Computed values

r²SCAN+rVV10//rev-vdW-DF2 run on reaction Mo(CH2CHCH2)Cp(CO)2* → Mo(CH2CHCH2)(CO)2* + (Cp)* on Mo(321) precovered with 10.8 O per nm², 1.67 nm² cell (remark: the same calculation in rev-vdW-DF2 missed its lab check on clean surfaces' barriers; the barrier may be far too high, as the path may not begin at the reactant's lowest pose; the layer rearranges into a higher form than its reference, and a lower one may exist; the path may rise further; any barrier to entering the layer is left out; only an estimate, as no saddle converged) finished: energy of the transition state relative to the gas-phase reactant = -0.13 eV
DD-PBE0 on HSE06 geometries run on 4H-SiC (space group P63mc), Pt on Si's site, 4H polytype, charge +1, spin 1/2, on the hexagonal site of Si, about Cs symmetry, nucleus: Pt with 4 C at 2.01 to 2.07 Å, part of the defect and with the most spin (remark: transition-metal guests' couplings missed their lab check; much of the isotropic part may be the PAW potential's error; the orbital term is left out, and may be large) finished: isotropic ¹⁹⁵Pt hyperfine coupling a = -529 MHz
r²SCAN on HSE06 geometries run on baddeleyite-type hafnium(IV) oxide, silicon–zirconium complex (SiHf–ZrHf), charge -1, spin 1/2, about C1 symmetry, nucleus: O with 3 Hf at 2.07 to 2.13 Å, 2.75 Å from the atom with the most spin finished: quadrupole coupling eQVzz/h of ¹⁷O = 0.88 MHz, net spin on the atom (in its Voronoi cell) = 0.051 electrons
PBEsol run on elemental ruthenium (Ru) (space group P6₃/mmc, hexagonal), ordered alloy formed by replacing 1 out of every 16 Ru atoms with Co, neutral Ru15Co cell of symmetry P-6m2, in tension along [0001], other stresses relaxed (remark: not checked against measurements; may be of another magnetic state; earlier instabilities weren't tested; the pure host has one before its peak) finished: ideal tensile strength (first peak of the true stress) = 43.8 GPa, engineering tensile strain at the peak stress = 10 %, change in the ideal tensile strength from the pure host's = -8.2 %
r²SCAN on r²SCAN+rVV10 geometries run on clean TiN(100), Cl atom (bonded to W) of intact adsorbed WCl5, coverage 0.86 per nm² (remark: a charge-transfer final state, so the main line may lie higher; may include a change of magnetic state) finished: Bader charge of Cl (with the core hole, counting its charge) = 0.02 e, adsorbate's gain of Bader electrons with the core hole (which overstates the charge transfer) = 0.82
DD-r²SCAN run on monoclinic ZrO2 (space group P21/c), Mn on Zr's site, net spin 4 μB at charge -1 and 5 μB at charge -2 finished: transition level above valence band (-1/-2) = 3.03 eV, transition level below conduction band (-1/-2) = 2.98 eV
r²SCAN run on cubic elemental rhodium (Rh) (space group Fm3̄m, cubic), free-standing (100) nanofilm (thickness 1.14 nm), 6 atomic layers, with 6.9 Cl atoms/nm² adsorbed in an ordered layer on the top face (remark: magnetic here, unlike the bulk, perhaps spuriously) finished: height of Cl above the film's highest atom = 1.68 Å, shortest distance from adsorbed Cl to Rh = 2.54 Å
HSE06//r²SCAN+rVV10 run on α-quartz SiO2(10-10) with 7.6 vicinal silanols per nm², after adsorbing 3.1 HF per nm², removal of one surface atom as H2O(g), 1.31 nm² cell (remark: not checked against measurements; an upper bound) finished: removal energy (at the easiest site found, with any ligands taken from the surface) = 0.38 eV
r²SCAN+rVV10 on rescaled r²SCAN geometries run on trigonal tungsten hemicarbide (W₂C) (space group P3̄1m, trigonal), V_C–N complex, the lowest of the inequivalent C sites (remark: not checked against measurements; the lowest interstitial has a host atom off its site, which may take a high barrier to reach; in the undisturbed crystal it would dissolve less, bind to vacancies more strongly and perhaps move faster; includes the vacancy's move to another kind of site) finished: log10 of the vacancies per host atom needed to trap half of the N (100 °C) = -15.0, log10 of the vacancies per host atom needed to trap half of the N (400 °C) = -8.2, log10 of the vacancies per host atom needed to trap half of the N (800 °C) = -4.9
r²SCAN run on amorphous Ga-Zn-O with Ga:Zn = 5:1, O atom (bonded to 2 Ga and 1 Zn; to 3 Ga without the defect; 3.93 Å from the defect) at interstitial H (charge -1; as H on metal; nearest metals Zn at 1.7 Å, Ga at 1.7 Å, Zn at 2.5 Å, Ga at 2.9 Å and Ga at 3.1 Å) (remark: such values missed their lab check; a learned potential made the glass; usually not the lowest form at this charge; the sign means little, as η is near 1) finished: quadrupole coupling C_Q of ¹⁷O = -3.76 MHz, field-gradient asymmetry η = 0.93
ωB97X-D3(BJ) run on gas-phase formation of Mo(HCOO)F₄ and HF from MoF₅ and HCOOH by protonolysis finished: Mo-O distance (new bond in the first product) = 2.10 Å, Mo-O Mayer bond order (new bond in the first product) = 1.22, Hirshfeld charge on the Mo in the first product = 1.00 e, H-F distance (new bond in the second product) = 0.93 Å, H-F Mayer bond order (new bond in the second product) = 0.97
r²SCAN with HSE06 band edges run on MgZn3Se4 (space group P-43m), In on Zn's site, an ordered alloy, with the pure elements as reservoirs (remark: not checked against measurements) finished: formation energy with Fermi level in mid gap = 0.29 eV, most stable charge with Fermi level in mid gap = 1 e
r²SCAN run on Ti impurity in a Σ5(001) twist boundary of FCC Ir, substituting for Ir, 1.35 solute atoms per nm² finished: shortest Ti-Ir distance = 2.61 Å, Bader charge of the Ti solute = 1.62 e, expansion normal to the boundary, relative to the clean one = 0.00 Å
ωB97M-V//r²SCAN+rVV10 with a CCSD(T) cluster correction run on Si(100)-(2×1), with one OH and one H on each dimer, and every OH on the same side of the row, etch step (*Si)2(*SiH)Si(OH) + HF(g) + HF(g) → (*Si)2SiF(OH) + *SiH2 + HF(g) (HF breaking the Si-Si dimer bond, with a second HF as the proton's relay), 1.18 nm² cell (remark: not checked against measurements; the surface is metastable, as it has a lower form) finished: co-adsorption energy of both molecules before reaction (negative if bound) = -1.28 eV, reaction energy (from the separated reactants to the separated products) = -1.45 eV, reaction energy (from the separated reactants to the adsorbed products, before desorption) = -1.90 eV, desorption energy of the gaseous product = 0.45 eV
r²SCAN+rVV10 run on β-Si3N4(0001) with 6.0 NH2 and 6.0 NH per nm², reaction Ga-N-H* + SiH2I2 → Ga-N-SiH2I* + HI (next cycle's ligand exchange; following N-H* + GaMe3 → N-GaMe2* + CH4 and then N-GaMe2* + NH3 → N-GaMe(NH2)* + CH4 and then N-GaMe(NH2)* + NH3 → N-Ga(NH2)2* + CH4; the grafted Ga is bonded to one N and one NH2 of the surface), 1.50 nm² cell finished: highest occupied level of the slab (before the step, relative to vacuum) = -4.48 eV, lowest unoccupied level of the slab (before the step, relative to vacuum) = -0.73 eV, highest occupied level of the slab (after the step, with any gaseous product gone, relative to vacuum) = -4.85 eV, lowest unoccupied level of the slab (after the step, with any gaseous product gone, relative to vacuum) = -1.01 eV
binary-encounter-Bethe (BEB) theory on G0W0 levels//ωB97X-D3(BJ) run on gaseous Bi(SH)2, name: bis(sulfanyl)bismuth (remark: not checked against measurements) finished: electron-impact ionization rate coefficient (Maxwellian electrons, kT = 2 eV) = 9.9e-16 m³/s, electron-impact ionization rate coefficient (Maxwellian electrons, kT = 3 eV) = 6.2e-15 m³/s, electron-impact ionization rate coefficient (Maxwellian electrons, kT = 5 eV) = 3.2e-14 m³/s, electron-impact ionization rate coefficient (Maxwellian electrons, kT = 10 eV) = 1.3e-13 m³/s